DFT results

Q: What does DFT (r2SCAN) give for BaHf6Ta2Sb4S24 (space group P-31m)?
A: The Wulff-shape surface energy Σγ_hkl A_hkl/ΣA_hkl is 0.18 J/m2, the largest {hkl} Wulff area fraction is 61 %, the flatness of the minimum-surface-energy crystal shape is 3.88, the elongation of the Wulff shape is 1, the sphericity of the equilibrium crystal shape is 0.68 and the formation energy of a 5-nanometer particle is -1.215 eV/atom.